Simulation summary

When S4Te2W3 in P1 is calculated with LAK (remark: doubtful: it includes the strain energy of another functional's geometry), the mixing energy relative to WS2 and WTe2 in the R3m structure is 13.25 meV per atom.